Relaxed structures from a DFT study of C on B's site at the coherent twin boundary on (111) in BAs (F-43m); a rotation twin

They can include metastable forms, forms that only their symmetry keeps from distorting, and reference structures, such as a clean host or a free molecule. Many lattices were held, and may come from another functional. Learned potentials proposed many of the starting structures, and made any amorphous part.

A periodic cell with the fault and a point defect at one site (144 As, 143 B and 1 C atoms, charge +1), relaxed in r2SCAN:
288
Lattice="10.1538 -5.8623 0 0 11.7246 0 0 0 33.2042" pbc="T T T"
As 0 0 2.049
As 5.08 -2.933 2.057
As 8.462 -2.93 2.052
As 3.385 -0.001 2.052
As 6.769 0 2.052
As 1.691 2.932 2.052
As 5.073 2.929 2.057
As 8.46 2.931 2.052
As 0 5.866 2.057
As 3.384 5.862 2.052
As 6.768 5.861 2.052
As 1.693 8.793 2.052
B 6.776 -3.912 2.749
B 1.692 -0.977 2.739
B 5.078 -0.978 2.745
B 8.461 -0.976 2.744
B 0 1.954 2.739
B 3.378 1.95 2.749
B 6.768 1.953 2.744
B 1.692 4.887 2.744
B 5.075 4.884 2.744
B 8.461 4.885 2.739
B 0 7.824 2.749
B 3.386 7.816 2.744
As 6.773 -3.911 4.827
As 1.696 -0.979 4.809
As 5.078 -0.979 4.816
As 8.461 -0.975 4.816
As 0 1.958 4.809
As 3.38 1.952 4.827
As 6.767 1.953 4.816
As 1.691 4.888 4.816
As 5.075 4.884 4.816
As 8.457 4.883 4.81
As -0.001 7.821 4.827
As 3.386 7.816 4.816
B 8.48 -4.896 5.509
B 3.387 -1.955 5.507
B 6.772 -1.955 5.51
B 1.673 0.966 5.509
B 5.074 0.974 5.51
B 8.46 0.98 5.51
B 0 3.911 5.507
B 3.381 3.908 5.51
B 6.767 3.907 5.507
B 1.693 6.843 5.51
B 5.079 6.837 5.51
B 0 9.793 5.509
As 8.478 -4.894 7.585
As 3.392 -1.959 7.575
As 6.775 -1.962 7.577
As 1.675 0.968 7.585
As 5.066 0.976 7.577
As 8.465 0.987 7.577
As -0.001 3.917 7.575
As 3.378 3.9 7.577
As 6.761 3.904 7.575
As 1.688 6.849 7.577
As 5.087 6.838 7.577
As -0.001 9.789 7.585
B 5.082 -2.934 8.278
B 8.482 -2.936 8.283
C 0 0 8.269
B 3.37 -0.016 8.283
B 6.769 0 8.28
B 1.671 2.927 8.283
B 5.071 2.928 8.277
B 8.455 2.952 8.283
B 6.783 5.847 8.283
B 0 5.869 8.277
B 3.384 5.863 8.28
B 1.699 8.814 8.283
As 0 0 10.346
As 5.078 -2.932 10.369
As 8.463 -2.923 10.37
As 3.39 -0.005 10.37
As 6.769 0.001 10.369
As 1.691 2.939 10.37
As 5.075 2.931 10.369
As 8.454 2.929 10.37
As 0 5.864 10.369
As 3.384 5.863 10.369
As 6.763 5.858 10.37
As 1.699 8.791 10.37
B 8.456 -4.882 11.039
B 1.697 0.98 11.038
B -0.001 9.765 11.039
B 3.386 -1.955 11.068
B 6.767 -1.952 11.065
B 5.079 0.978 11.065
B 8.461 0.975 11.064
B 0 3.911 11.068
B 3.386 3.91 11.065
B 6.766 3.907 11.068
B 1.692 6.837 11.064
B 5.074 6.841 11.065
As 8.469 -4.889 13.123
As 3.386 -1.955 13.135
As 6.77 -1.953 13.133
As 1.685 0.973 13.123
As 5.077 0.977 13.133
As 8.46 0.978 13.132
As 0 3.911 13.135
As 3.383 3.909 13.132
As 6.767 3.908 13.135
As 1.693 6.841 13.132
As 5.077 6.839 13.133
As 0 9.78 13.123
B 6.771 -3.909 13.813
B 1.692 -0.977 13.817
B 5.077 -0.977 13.822
B 8.461 -0.976 13.822
B 0 1.955 13.817
B 3.382 1.953 13.813
B 6.768 1.954 13.822
B 1.692 4.887 13.822
B 5.076 4.885 13.822
B 8.461 4.886 13.817
B 0 7.819 13.813
B 3.385 7.816 13.822
As 6.773 -3.909 15.89
As 1.692 -0.976 15.893
As 5.077 -0.977 15.894
As 8.461 -0.976 15.894
As 0 1.954 15.893
As 3.381 1.953 15.889
As 6.769 1.954 15.894
As 1.692 4.887 15.894
As 5.076 4.886 15.894
As 8.462 4.886 15.893
As 0 7.821 15.89
As 3.385 7.817 15.894
B 5.078 -2.932 16.58
B 8.462 -2.931 16.581
B 0 0 16.582
B 3.384 0 16.581
B 6.769 0.001 16.584
B 1.692 2.932 16.581
B 5.075 2.931 16.58
B 8.461 2.932 16.581
B 0 5.865 16.58
B 3.384 5.863 16.584
B 6.769 5.862 16.581
B 1.692 8.795 16.581
As 5.078 -2.931 18.655
As 8.462 -2.931 18.655
As 0 0.001 18.656
As 3.384 0 18.655
As 6.769 0.001 18.656
As 1.692 2.931 18.655
As 5.076 2.931 18.655
As 8.461 2.932 18.655
As 0 5.864 18.655
As 3.384 5.863 18.656
As 6.769 5.863 18.655
As 1.692 8.794 18.655
B 8.461 -4.885 19.345
B 3.385 -1.954 19.344
B 6.769 -1.954 19.345
B 1.692 0.978 19.345
B 5.076 0.977 19.345
B 8.461 0.978 19.345
B 0 3.909 19.344
B 3.384 3.908 19.345
B 6.769 3.908 19.344
B 1.692 6.84 19.345
B 5.077 6.84 19.345
B 0 9.771 19.345
As 8.461 -4.885 21.418
As 3.385 -1.954 21.418
As 6.769 -1.954 21.418
As 1.692 0.978 21.418
As 5.077 0.977 21.418
As 8.462 0.978 21.418
As 0 3.909 21.417
As 3.384 3.909 21.418
As 6.769 3.908 21.417
As 1.692 6.84 21.418
As 5.077 6.84 21.418
As 0 9.771 21.418
B 6.769 -3.908 22.107
B 1.692 -0.977 22.107
B 5.077 -0.977 22.107
B 8.461 -0.977 22.107
B 0 1.955 22.107
B 3.384 1.954 22.108
B 6.769 1.954 22.107
B 1.692 4.886 22.107
B 5.077 4.886 22.107
B 8.461 4.885 22.107
B 0 7.817 22.107
B 3.385 7.817 22.107
As 6.769 -3.908 24.179
As 1.692 -0.977 24.179
As 5.077 -0.977 24.179
As 8.462 -0.977 24.179
As 0 1.955 24.179
As 3.384 1.954 24.179
As 6.769 1.954 24.179
As 1.692 4.886 24.179
As 5.077 4.886 24.179
As 8.461 4.886 24.179
As 0 7.817 24.179
As 3.385 7.817 24.179
B 5.077 -2.931 24.87
B 8.461 -2.931 24.87
B 0 0 24.87
B 3.384 0 24.87
B 6.769 0 24.87
B 1.692 2.931 24.87
B 5.077 2.931 24.87
B 8.461 2.931 24.87
B 0 5.863 24.87
B 3.384 5.863 24.87
B 6.769 5.862 24.87
B 1.692 8.794 24.87
As 5.077 -2.931 26.965
As 8.461 -2.931 26.965
As 0 0 26.965
As 3.384 0 26.965
As 6.769 0 26.964
As 1.692 2.931 26.965
As 5.077 2.931 26.965
As 8.461 2.931 26.965
As 0 5.862 26.965
As 3.384 5.862 26.964
As 6.769 5.862 26.965
As 1.692 8.794 26.965
B 6.769 -3.908 27.66
B 1.693 -0.977 27.66
B 5.077 -0.977 27.66
B 8.461 -0.977 27.66
B 0 1.955 27.66
B 3.385 1.954 27.66
B 6.769 1.954 27.66
B 1.692 4.885 27.66
B 5.077 4.886 27.66
B 8.461 4.885 27.661
B 0 7.817 27.66
B 3.385 7.817 27.66
As 6.769 -3.908 29.729
As 1.692 -0.977 29.73
As 5.077 -0.977 29.73
As 8.461 -0.977 29.73
As 0 1.955 29.73
As 3.384 1.954 29.729
As 6.769 1.954 29.73
As 1.692 4.885 29.73
As 5.077 4.885 29.73
As 8.461 4.885 29.73
As 0 7.816 29.729
As 3.384 7.816 29.73
B 8.461 -4.885 30.42
B 3.385 -1.955 30.421
B 6.769 -1.954 30.42
B 1.692 0.977 30.42
B 5.077 0.977 30.42
B 8.461 0.977 30.42
B 0 3.909 30.421
B 3.384 3.908 30.42
B 6.768 3.908 30.421
B 1.692 6.839 30.42
B 5.077 6.839 30.42
B 0 9.77 30.42
As 8.461 -4.885 32.492
As 3.385 -1.955 32.495
As 6.769 -1.954 32.493
As 1.692 0.977 32.492
As 5.076 0.977 32.493
As 8.461 0.977 32.493
As 0 3.909 32.495
As 3.384 3.908 32.493
As 6.768 3.907 32.495
As 1.692 6.839 32.493
As 5.077 6.839 32.493
As 0 9.77 32.492
B 5.079 -2.933 33.186
B 8.461 -2.931 33.184
B 0 0 33.182
B 3.385 0 33.184
B 6.769 0 33.184
B 1.692 2.931 33.184
B 5.074 2.93 33.186
B 8.461 2.931 33.184
B 0 5.865 33.186
B 3.385 5.862 33.184
B 6.769 5.862 33.184
B 1.692 8.793 33.184

A periodic cell with the fault and a point defect at one site (144 As, 143 B and 1 C atoms, charge +1), relaxed in r2SCAN:
288
Lattice="10.1538 -5.8623 0 0 11.7246 0 0 0 33.2042" pbc="T T T"
As 10.153 -5.863 2.051
As 5.076 -2.932 2.053
As 8.46 -2.931 2.052
As 3.384 0 2.051
As 6.768 -0.001 2.053
As 1.691 2.931 2.051
As 5.076 2.931 2.052
As 8.46 2.931 2.053
As -0.001 5.862 2.053
As 3.383 5.862 2.053
As 6.768 5.862 2.053
As 1.691 8.793 2.052
B 6.769 -3.909 2.745
B 1.692 -0.977 2.741
B 5.076 -0.977 2.743
B 8.461 -0.978 2.745
B -0.001 1.954 2.741
B 3.384 1.954 2.741
B 6.767 1.953 2.744
B 10.153 1.955 2.744
B 1.691 4.885 2.743
B 5.075 4.885 2.744
B 8.461 4.885 2.743
B 3.384 7.817 2.745
As 6.769 -3.909 4.818
As 10.152 -3.908 4.812
As 5.075 -0.977 4.816
As 8.461 -0.977 4.818
As 3.384 1.955 4.812
As 6.767 1.954 4.818
As 10.152 1.955 4.818
As 1.691 4.885 4.816
As 5.075 4.885 4.818
As 8.46 4.885 4.816
As 3.384 7.817 4.818
As 1.691 10.747 4.813
B 8.464 -4.886 5.509
B 3.383 -1.951 5.509
B 6.768 -1.954 5.507
B 1.691 0.977 5.496
B 5.072 0.976 5.508
B 8.46 0.977 5.509
B 0.001 3.906 5.508
B 3.381 3.906 5.508
B 6.768 3.908 5.507
B 1.691 6.84 5.507
B 5.076 6.839 5.509
B 0 9.774 5.508
As 8.462 -4.883 7.582
As 6.766 -1.953 7.577
As 10.151 -1.956 7.582
As 1.691 0.977 7.565
As 5.075 0.98 7.582
As 8.46 0.977 7.579
As 3.385 3.906 7.582
As 6.77 3.91 7.576
As 1.691 6.837 7.577
As 5.076 6.84 7.58
As 0.002 9.771 7.582
As 3.38 9.771 7.582
B 5.074 -2.929 8.271
B 8.458 -2.929 8.273
B 0.013 0.008 8.274
B 3.37 0.008 8.274
B 6.766 0.001 8.271
B 1.691 2.916 8.273
B 5.079 2.933 8.273
B 8.462 2.934 8.271
B 0 5.86 8.271
B 3.382 5.86 8.271
B 6.771 5.863 8.271
B 1.691 8.791 8.273
As 5.07 -2.92 10.362
As 8.453 -2.926 10.364
As 0.018 0.012 10.373
As 3.365 0.011 10.372
As 6.756 0.002 10.362
As 1.692 2.91 10.372
As 5.084 2.937 10.364
As 8.468 2.942 10.362
As 0.005 5.852 10.362
As 3.378 5.853 10.362
As 6.78 5.863 10.362
As 1.692 8.785 10.364
B 8.474 -4.869 11.074
B 10.147 -1.974 11.074
B 6.762 -1.949 11.068
C 1.692 0.978 11.063
B 5.062 0.993 11.074
B 8.461 0.978 11.067
B 3.39 3.889 11.074
B 6.775 3.912 11.068
B 1.691 6.833 11.068
B 5.076 6.84 11.067
B 0.019 9.776 11.074
B 3.363 9.775 11.074
As 6.767 -1.952 13.134
As 10.151 -1.948 13.136
As 1.692 0.978 13.113
As 5.082 0.978 13.136
As 8.461 0.978 13.133
As 3.387 3.914 13.136
As 6.771 3.91 13.134
As 10.15 3.905 13.136
As 1.692 6.838 13.134
As 5.076 6.84 13.133
As 8.456 6.84 13.136
As 3.388 9.767 13.136
B 6.765 -3.905 13.824
B 10.149 -3.905 13.802
B 5.076 -0.976 13.825
B 8.457 -0.975 13.824
B 3.388 1.957 13.802
B 6.772 1.957 13.825
B 1.692 4.886 13.825
B 5.08 4.887 13.825
B 8.461 4.886 13.826
B -0.001 7.813 13.824
B 3.383 7.813 13.825
B 1.692 10.742 13.802
As 6.769 -3.908 15.895
As 1.692 -0.967 15.889
As 5.077 -0.976 15.897
As 8.461 -0.975 15.895
As 0.008 1.95 15.889
As 3.377 1.95 15.888
As 6.77 1.955 15.895
As 1.693 4.886 15.897
As 5.077 4.887 15.895
As 8.461 4.886 15.897
As -0.001 7.817 15.895
As 3.385 7.817 15.896
B 5.077 -2.93 16.585
B 8.463 -2.931 16.576
B 0 0.001 16.583
B 3.384 0.001 16.583
B 6.769 0.001 16.585
B 1.692 2.932 16.583
B 5.075 2.931 16.576
B 8.462 2.932 16.585
B 0 5.863 16.585
B 3.385 5.863 16.585
B 6.769 5.863 16.585
B 1.692 8.796 16.576
As 5.077 -2.931 18.658
As 8.465 -2.933 18.653
As 0.001 0.001 18.657
As 3.384 0.001 18.657
As 6.77 0 18.658
As 1.693 2.931 18.657
As 5.074 2.93 18.653
As 8.462 2.931 18.658
As 0 5.863 18.658
As 3.385 5.863 18.658
As 6.769 5.863 18.658
As 1.692 8.798 18.653
B 8.462 -4.885 19.345
B 3.384 -1.953 19.345
B 6.771 -1.955 19.344
B 1.692 0.977 19.347
B 5.077 0.977 19.345
B 8.462 0.977 19.347
B 0.001 3.908 19.345
B 3.384 3.909 19.345
B 6.768 3.908 19.343
B 1.692 6.841 19.344
B 5.077 6.84 19.347
B 0 9.771 19.345
As 8.462 -4.885 21.419
As 3.385 -1.954 21.419
As 6.771 -1.955 21.418
As 1.693 0.977 21.42
As 5.077 0.977 21.419
As 8.462 0.977 21.419
As 0.001 3.908 21.419
As 3.385 3.908 21.419
As 6.768 3.908 21.418
As 1.693 6.841 21.418
As 5.077 6.839 21.42
As 0 9.771 21.419
B 6.77 -3.908 22.108
B 1.692 -0.977 22.108
B 5.078 -0.977 22.107
B 8.462 -0.977 22.108
B 0 1.954 22.108
B 3.385 1.954 22.108
B 6.769 1.954 22.108
B 1.692 4.886 22.107
B 5.077 4.885 22.108
B 8.461 4.885 22.107
B 0 7.817 22.108
B 3.385 7.817 22.108
As 6.77 -3.908 24.18
As 1.693 -0.977 24.18
As 5.077 -0.977 24.179
As 8.462 -0.977 24.18
As 0 1.954 24.18
As 3.385 1.954 24.18
As 6.77 1.954 24.18
As 1.693 4.886 24.179
As 5.077 4.885 24.18
As 8.462 4.885 24.179
As 0 7.816 24.18
As 3.385 7.817 24.18
B 5.077 -2.931 24.87
B 8.462 -2.931 24.871
B 0 0 24.87
B 3.385 0 24.87
B 6.769 0 24.87
B 1.693 2.931 24.87
B 5.077 2.931 24.871
B 8.462 2.931 24.87
B 0 5.862 24.87
B 3.385 5.862 24.87
B 6.77 5.862 24.87
B 1.693 8.793 24.871
As 5.077 -2.932 26.965
As 8.462 -2.932 26.965
As 0 0 26.965
As 3.385 0 26.965
As 6.769 0 26.965
As 1.692 2.931 26.965
As 5.077 2.931 26.965
As 8.462 2.931 26.965
As 0 5.862 26.965
As 3.385 5.862 26.965
As 6.769 5.862 26.965
As 1.692 8.793 26.965
B 6.77 -3.909 27.66
B 1.693 -0.978 27.66
B 5.077 -0.977 27.66
B 8.462 -0.977 27.66
B 0 1.954 27.66
B 3.385 1.954 27.66
B 6.77 1.954 27.66
B 1.693 4.885 27.66
B 5.077 4.885 27.66
B 8.462 4.885 27.66
B 0 7.816 27.66
B 3.385 7.816 27.66
As 6.769 -3.909 29.73
As 1.692 -0.978 29.73
As 5.077 -0.978 29.73
As 8.461 -0.978 29.73
As 0 1.953 29.73
As 3.384 1.953 29.73
As 6.769 1.953 29.73
As 1.692 4.885 29.73
As 5.077 4.885 29.73
As 8.461 4.885 29.73
As 0 7.816 29.73
As 3.384 7.816 29.73
B 8.461 -4.886 30.42
B 3.385 -1.955 30.42
B 6.769 -1.955 30.42
B 1.692 0.976 30.42
B 5.077 0.976 30.42
B 8.461 0.977 30.42
B 0 3.908 30.42
B 3.384 3.908 30.42
B 6.769 3.908 30.42
B 1.692 6.839 30.42
B 5.077 6.839 30.42
B 0 9.77 30.42
As 6.769 -1.955 32.493
As 1.692 0.976 32.492
As 5.076 0.976 32.493
As 8.461 0.976 32.493
As -0.001 3.908 32.493
As 3.384 3.908 32.493
As 6.768 3.908 32.493
As 1.692 6.839 32.493
As 5.076 6.839 32.493
As 8.46 6.839 32.493
As -0.001 9.77 32.493
As 3.384 9.77 32.493
B 5.077 -2.932 33.184
B 8.461 -2.932 33.183
B -0.001 -0.001 33.183
B 3.384 -0.001 33.183
B 6.769 -0.001 33.184
B 1.692 2.931 33.183
B 5.076 2.931 33.183
B 8.461 2.93 33.184
B -0.001 5.862 33.184
B 3.384 5.862 33.184
B 6.768 5.862 33.184
B 1.692 8.793 33.183

A periodic cell with the fault and a point defect at one site (144 As, 143 B and 1 C atoms, charge +1), relaxed in r2SCAN:
288
Lattice="10.1538 -5.8623 0 0 11.7246 0 0 0 33.2042" pbc="T T T"
As 3.389 -0.002 2.047
As 1.693 2.935 2.047
As 10.151 5.86 2.047
As 5.08 -2.932 2.053
As 8.467 -2.934 2.065
As 6.771 -0.001 2.053
As 5.074 2.929 2.065
As 8.461 2.931 2.053
As 0.001 5.864 2.053
As 3.385 5.864 2.053
As 6.768 5.861 2.053
As 1.693 8.798 2.065
B 6.772 -3.911 2.747
B 1.694 -0.954 2.747
B 5.08 -0.978 2.745
B 8.466 -0.977 2.747
B 0.02 1.943 2.748
B 3.366 1.942 2.748
B 6.768 1.951 2.747
B 1.693 4.887 2.745
B 5.075 4.885 2.747
B 8.46 4.884 2.745
B 0 7.82 2.747
B 3.387 7.819 2.747
As 6.779 -3.91 4.816
As 1.693 -0.959 4.824
As 5.085 -0.982 4.815
As 8.469 -0.986 4.816
As 0.017 1.944 4.824
As 3.368 1.944 4.824
As 6.76 1.952 4.815
As 1.692 4.893 4.815
As 5.071 4.876 4.815
As 8.455 4.881 4.815
As 0.004 7.825 4.815
As 3.38 7.824 4.815
B 6.776 -1.958 5.514
B 3.392 -1.936 5.52
C 1.693 0.976 5.513
B 5.064 0.961 5.52
B 8.462 0.976 5.517
B 0.02 3.903 5.521
B 3.365 3.904 5.52
B 6.764 3.904 5.514
B 10.148 3.927 5.52
B 1.692 6.845 5.514
B 5.077 6.838 5.517
B 8.475 6.824 5.52
As 6.771 -1.956 7.582
As 10.151 -1.95 7.584
As 1.692 0.976 7.563
As 5.083 0.976 7.584
As 8.461 0.976 7.584
As 3.387 3.912 7.584
As 6.767 3.906 7.582
As 10.151 3.902 7.584
As 1.692 6.84 7.582
As 5.076 6.838 7.584
As 8.455 6.839 7.584
As 3.387 9.764 7.584
B 5.081 -2.933 8.275
B 8.462 -2.932 8.274
B 3.39 -0.005 8.252
B 6.772 -0.004 8.275
B 1.692 2.937 8.252
B 5.077 2.93 8.274
B 8.457 2.929 8.275
B 0.001 5.865 8.275
B 3.383 5.865 8.275
B 6.766 5.858 8.275
B 10.148 5.858 8.252
B 1.692 8.792 8.274
As 8.459 -2.932 10.366
As 0.005 0.002 10.359
As 3.378 0.002 10.359
As 6.768 -0.002 10.368
As 1.691 2.924 10.358
As 5.077 2.931 10.367
As 8.46 2.93 10.367
As -0.001 5.861 10.368
As 3.384 5.862 10.367
As 6.768 5.861 10.368
As 1.692 8.791 10.366
As 5.076 8.792 10.368
B 8.462 -4.886 11.056
B 6.767 -1.955 11.062
B 1.691 0.976 11.059
B 5.074 0.976 11.056
B 8.46 0.976 11.062
B -0.001 3.905 11.056
B 3.383 3.906 11.056
B 6.769 3.907 11.062
B 1.691 6.837 11.062
B 5.076 6.838 11.062
B 0 9.769 11.056
B 3.382 9.77 11.055
As 3.383 -1.953 13.128
As 6.768 -1.955 13.131
As 1.691 0.976 13.131
As 5.074 0.975 13.128
As 8.46 0.976 13.13
As 0.001 3.906 13.129
As 3.381 3.906 13.128
As 6.768 3.907 13.131
As 10.153 3.909 13.128
As 1.691 6.839 13.131
As 5.076 6.838 13.131
As 8.462 6.837 13.128
B 10.152 -3.909 13.818
B 5.075 -0.978 13.818
B 8.461 -0.979 13.818
B 3.383 1.953 13.818
B 6.767 1.952 13.818
B 10.152 1.954 13.818
B 1.691 4.884 13.819
B 5.074 4.883 13.817
B 8.46 4.884 13.818
B 3.383 7.816 13.817
B 6.769 7.815 13.818
B 1.691 10.747 13.818
As 10.153 -3.909 15.892
As 5.076 -0.978 15.892
As 8.461 -0.978 15.892
As 3.383 1.953 15.892
As 6.767 1.953 15.891
As 10.153 1.954 15.892
As 1.691 4.884 15.892
As 5.075 4.884 15.891
As 8.46 4.885 15.892
As 3.383 7.816 15.891
As 6.769 7.815 15.892
As 1.691 10.747 15.892
B 8.46 -2.932 16.581
B 3.383 -0.001 16.581
B 6.768 -0.001 16.581
B 10.153 0 16.581
B 1.691 2.93 16.581
B 5.075 2.93 16.581
B 8.46 2.931 16.581
B 3.383 5.862 16.581
B 6.767 5.861 16.581
B 10.152 5.861 16.581
B 1.691 8.793 16.581
B 5.076 8.793 16.581
As 10.153 -5.863 18.655
As 5.076 -2.932 18.655
As 8.46 -2.932 18.655
As 3.384 -0.001 18.655
As 6.768 -0.001 18.655
As 10.153 0 18.655
As 1.691 2.931 18.655
As 5.076 2.931 18.654
As 8.46 2.931 18.654
As 3.383 5.862 18.655
As 6.768 5.862 18.655
As 1.691 8.793 18.654
B 6.768 -1.955 19.344
B 10.153 -1.955 19.344
B 1.691 0.977 19.344
B 5.076 0.977 19.344
B 8.46 0.977 19.344
B 3.383 3.908 19.344
B 6.768 3.908 19.344
B 10.153 3.907 19.344
B 1.691 6.839 19.344
B 5.076 6.839 19.344
B 8.46 6.839 19.344
B 3.383 9.77 19.344
As 8.461 -4.886 21.417
As 3.384 -1.954 21.418
As 6.769 -1.954 21.418
As 1.692 0.977 21.417
As 5.076 0.977 21.417
As 8.461 0.977 21.417
As 0 3.908 21.418
As 3.384 3.908 21.417
As 6.769 3.908 21.417
As 1.692 6.839 21.418
As 5.076 6.839 21.417
As -0.001 9.77 21.417
B 6.769 -3.908 22.107
B 1.692 -0.977 22.107
B 5.076 -0.977 22.108
B 8.461 -0.977 22.107
B -0.001 1.954 22.107
B 3.384 1.954 22.107
B 6.769 1.954 22.107
B 1.692 4.885 22.108
B 5.076 4.885 22.107
B 8.461 4.885 22.107
B -0.001 7.816 22.107
B 3.384 7.816 22.107
As 6.769 -3.908 24.179
As 1.692 -0.977 24.179
As 5.077 -0.977 24.179
As 8.462 -0.977 24.179
As 0 1.955 24.179
As 3.385 1.954 24.179
As 6.769 1.954 24.179
As 1.692 4.886 24.179
As 5.077 4.886 24.179
As 8.462 4.886 24.179
As 0 7.817 24.179
As 3.385 7.817 24.179
B 5.077 -2.931 24.871
B 8.462 -2.931 24.87
B 0 0 24.871
B 3.385 0 24.871
B 6.769 0 24.871
B 1.692 2.932 24.871
B 5.077 2.932 24.87
B 8.462 2.931 24.87
B 0 5.863 24.871
B 3.385 5.863 24.87
B 6.769 5.863 24.871
B 1.692 8.794 24.87
As 5.078 -2.93 26.965
As 8.462 -2.93 26.964
As 0.001 0.001 26.965
As 3.386 0.001 26.965
As 6.77 0.001 26.965
As 1.693 2.932 26.965
As 5.078 2.932 26.965
As 8.462 2.932 26.965
As 0.001 5.863 26.965
As 3.385 5.863 26.965
As 6.77 5.863 26.965
As 1.693 8.794 26.964
B 6.77 -3.907 27.661
B 1.693 -0.976 27.66
B 5.079 -0.976 27.662
B 8.463 -0.976 27.661
B 0.001 1.955 27.661
B 3.386 1.955 27.66
B 6.77 1.955 27.661
B 1.693 4.887 27.662
B 5.078 4.886 27.661
B 8.462 4.886 27.662
B 0.001 7.818 27.661
B 3.386 7.817 27.661
As 6.771 -3.908 29.73
As 1.693 -0.976 29.729
As 5.079 -0.977 29.732
As 8.463 -0.976 29.73
As 0.001 1.955 29.73
As 3.386 1.955 29.729
As 6.77 1.955 29.73
As 1.693 4.887 29.732
As 5.078 4.886 29.73
As 8.462 4.886 29.732
As 0.001 7.818 29.73
As 3.386 7.818 29.73
B 8.463 -4.884 30.421
B 3.386 -1.953 30.421
B 6.773 -1.954 30.423
B 1.694 0.978 30.418
B 5.078 0.978 30.421
B 8.463 0.978 30.421
B 0.001 3.909 30.421
B 3.386 3.909 30.421
B 6.768 3.908 30.423
B 1.694 6.843 30.423
B 5.078 6.84 30.421
B 0.001 9.771 30.421
As 8.462 -4.886 32.493
As 3.387 -1.954 32.493
As 6.773 -1.955 32.498
As 1.693 0.978 32.49
As 5.079 0.977 32.493
As 8.462 0.977 32.493
As 0.002 3.91 32.493
As 3.385 3.91 32.493
As 6.767 3.907 32.498
As 1.693 6.843 32.498
As 5.078 6.84 32.493
As 0 9.771 32.493
B 5.08 -2.931 33.186
B 8.469 -2.934 33.191
B 0.002 0.001 33.18
B 3.386 0.001 33.18
B 6.772 0 33.186
B 1.694 2.931 33.18
B 5.072 2.928 33.191
B 8.462 2.931 33.185
B 0.001 5.864 33.186
B 3.386 5.864 33.186
B 6.769 5.862 33.186
B 1.694 8.802 33.191
